First-principles data

Within r2SCAN, the Ti<sub>2</sub>MnFe (110) surface (Fm-3m) (4.1 Å thick film) (remark: doubtful) is found to have a calculated band gap of 0.00 eV.
Within LDA, Hf<sub>2</sub>SnS<sub>5</sub>Se (Cm) is found to have a calculated band gap of 0.45 eV.